Calculated properties

1. HCOOH* dissociation into CHOH* + O* on the Ir(111) surface at an acac coverage of 1.9 nm⁻², 1.61 nm² cell, acac: acetylacetonate: r²SCAN+rVV10//rev-vdW-DF2 (remark: not checked against measurements) surface reaction energy ΔE, each adsorbate in its own cell 0.05 eV